First-principles data

With r2SCAN+rVV10 on rescaled r2SCAN geometries, we obtain for interstitial S in TaN [P-6m2] (most stable site, S takes a site of N and pushes that atom out, S next to 6 Ta and 4 N, host N displaced off the lattice sites, S taken from H2S with release of H2) (remark: not checked against measurements; the small cell strains the interstitial, raising its energy) a solution energy without ZPE correction of 6.87 eV and a solution energy E_sol with r²SCAN ZPE of 6.82 eV. Calculations on an Y atom dissolved interstitially in amorphous Si₂N₂O (charge state +3, E_F at midgap, averaged over the lowest-energy site of each cell) with HSE06 on r2SCAN geometries (remark: not checked against measurements; a learned potential made the glass; the guest binds to a flaw of the glass in some cells) yield a solution energy referenced to the isolated Y atom of -4.18 eV. Calculations on Zn incorporated on the Si sublattice in dinickel silicide [Pnma, orthorhombic] (rich limits from the elemental reference phases or the onset of spontaneous vacancy formation, neglecting secondary compound phases) with optB86b-vdW on r2SCAN geometries (remark: not checked against measurements) yield a solution energy of Zn under Ni-rich conditions, relative to bulk Zn of -0.85 eV and a solution energy of Zn under Si-rich conditions, relative to bulk Zn of 0.76 eV. Calculations on S bound to the Al vacancy in platinum dialuminide [Fm3̄m, cubic] (S coordination: 4 Pt + 6 Al, vacancy E_f included, S ref.: H₂S with H₂ evolved, Al ref.: pure element) with RPBE on rescaled r2SCAN geometries (remark: not checked against measurements) yield a solution energy without ZPE correction of 1.84 eV and a solution energy E_sol with r²SCAN ZPE of 1.74 eV. Calculations on Sc incorporated on the Si sublattice in nickel monosilicide [Pnma, orthorhombic] with RPBE on r2SCAN geometries (remark: not checked against measurements) yield a solution energy of Sc relative to bulk Sc and bulk Si of 0.14 eV. With optB86b-vdW on r2SCAN geometries, we obtain for Sn on C's site in Ta2C [P-3m1] (rich limits set by the pure elements or spontaneous vacancies, ignoring other compounds) (remark: not checked against measurements) a solution energy of Sn under Ta-rich conditions, relative to bulk Sn of 7.14 eV and a solution energy of Sn under C-rich conditions, relative to bulk Sn of 9.13 eV. Calculations on an extra Ir atom in amorphous Si2N2O (charge -1, Fermi level at mid-gap, mean over cells' lowest sites) with HSE06 on r2SCAN geometries (remark: not checked against measurements; a learned potential made the glass; the guest binds to a flaw of the glass in some cells) yield a solution energy referenced to the isolated Ir atom of -4.36 eV. Calculations on an W atom dissolved interstitially in amorphous LaAlO₃ (charge state +6, E_F at midgap, averaged over the lowest-energy site of each cell) with r2SCAN+rVV10 on r2SCAN geometries (remark: not checked against measurements; a learned potential made the glass) yield a dissolution energy relative to bulk W of 1.78 eV and a solution energy referenced to the isolated W atom of -6.57 eV. With PBEsol on r2SCAN geometries, we obtain for interstitial Re in hafnium carbide [Fm3̄m, cubic] (remark: not checked against measurements) a dissolution energy of Re, referenced to bulk Re of 10.14 eV. Calculations on Bi_i in a-SiN:H ([H] = 20 at.%) (charge state +2, E_F at midgap, averaged over the lowest-energy site of each cell) with HSE06 on r2SCAN geometries (remark: not checked against measurements; the glass is a bond-switching model; the guest binds to a flaw of the glass in some cells) yield a solution energy referenced to the isolated Bi atom of 1.34 eV. Calculations on an Ni atom dissolved interstitially in amorphous ZnSnO₃ (charge state +2, E_F at midgap, averaged over the lowest-energy site of each cell) with HSE06 on r2SCAN geometries (remark: not checked against measurements; a learned potential made the glass) yield a solution energy referenced to the isolated Ni atom of -6.00 eV. With r2SCAN meta-GGA, we obtain for a substitutional Ni atom in silver [Fm3̄m, cubic] (remark: not checked against measurements) a dissolution energy of Ni, referenced to bulk Ni of 0.90 eV. With PBEsol on r2SCAN geometries, we obtain for interstitial Cr in Ta [P42/mnm] (remark: not checked against measurements) a dissolution energy of Cr, referenced to bulk Cr of 2.41 eV. Calculations on one NO molecule in a-TiSi₂O₆ (lowest-energy interstitial site of one cell, centre 2.92 Å from the nearest pristine host atom, shortest contact with the host N···O 2.69 Å) with r2SCAN+rVV10 (remark: not checked against measurements; a learned potential made the glass; the search can miss sites where the gas takes an electron or reacts) yield an insertion energy (from the gas phase, negative when bound) of -0.39 eV and a zero-point energy (ZPE) contribution to the energy of solution of 0.03 eV. With r2SCAN meta-GGA, we obtain for an Pt atom dissolved interstitially in amorphous Al₂O₃ (q = 0, average of the lowest-energy sites of the cells) (remark: not checked against measurements; a learned potential made the glass) a dissolution energy relative to bulk Pt of 2.52 eV and a solution energy referenced to the isolated Pt atom of -3.14 eV. Calculations on one triplet O2 molecule in amorphous TiO2 (at one cell's lowest site, centred 1.81 Å from the nearest atom of the undisturbed glass, closest contact O to O 2.44 Å) with rev-vdW-DF2 on r2SCAN+rVV10 geometries (remark: not checked against measurements; a learned potential made the glass; bonds of the glass change; the search can miss sites where the gas takes an electron or reacts) yield an insertion energy (from the gas phase, negative when bound) of 0.73 eV. With RPBE on r2SCAN geometries, we obtain for interstitial Nb in Mo2C [Pbcn] (remark: not checked against measurements; it pushes an atom of Mo off its site) a dissolution energy of Nb, referenced to bulk Nb of 5.03 eV. With PBE0-D3(BJ) on r2SCAN+rVV10 geometries, we obtain for one NH3 molecule in silicon-rich amorphous SiN:H network in which H makes up 13% of the atoms (Si₅₂N₅₆H₁₆ cell) (at the minimum-energy site of one simulation cell, centre 2.3 Å from the closest atom of the guest-free glass, closest contact H···H = 1.85 Å) (remark: not checked against measurements; the glass is a bond-switching model; for the intact gas, which may also react with the glass) an insertion energy (from the gas phase, negative when bound) of -0.72 eV. With r2SCAN+rVV10 on rescaled r2SCAN geometries, we obtain for F bound to the C vacancy in niobium carbide [Fm3̄m, cubic] (F adjacent to 6 Nb and 12 C, including the cost of creating the C vacancy, relative to gas-phase F₂ and pure carbon) (remark: not checked against measurements; the defect's cell may have distorted, which slightly raises its energy) a solution energy without ZPE correction of -2.67 eV and a solution energy E_sol with r²SCAN ZPE of -2.67 eV. With PBEsol on r2SCAN geometries, we obtain for Ca incorporated on the Al sublattice in Al₃Ni₂ [P3̄m1, trigonal] (energetically preferred site among the inequivalent ones) (remark: not checked against measurements) a solution energy of Ca relative to bulk Ca and bulk Al of 2.38 eV. Calculations on Re incorporated on the Si sublattice in trinickel silicide [Pm3̄m, cubic] (rich limits from the elemental reference phases or the onset of spontaneous vacancy formation, neglecting secondary compound phases) with RPBE on r2SCAN geometries (remark: not checked against measurements) yield a solution energy of Re under Ni-rich conditions, relative to bulk Re of 0.50 eV and a solution energy of Re under Si-rich conditions, relative to bulk Re of 2.20 eV. With RPBE on r2SCAN geometries, we obtain for interstitial V in WSi2 [I4/mmm] (remark: not checked against measurements; may not be converged with the cell's size) a dissolution energy of V, referenced to bulk V of 6.21 eV. With PBEsol on r2SCAN geometries, we obtain for an Al atom dissolved interstitially in amorphous Hf₂Si₂O₅N₂ (charge state +3, E_F at midgap, averaged over the lowest-energy site of each cell) (remark: not checked against measurements; a learned potential made the glass) a dissolution energy relative to bulk Al of -1.84 eV and a solution energy referenced to the isolated Al atom of -5.64 eV. Calculations on an Ru atom dissolved interstitially in amorphous TeO₂ (charge state +2, E_F at midgap, averaged over the lowest-energy site of each cell) with r2SCAN+rVV10 on r2SCAN geometries (remark: not checked against measurements; a learned potential made the glass) yield a dissolution energy relative to bulk Ru of 1.37 eV and a solution energy referenced to the isolated Ru atom of -5.30 eV.